DFT results

According to vdW-DF3-opt2, a substitutional Bi impurity at the In site in antiperovskite InLa₃O (space group Pm3̄m, #221) (1 in 8) (remark: doubtful: it includes the strain energy of another functional's geometry) has a substitution energy of -0.5 eV.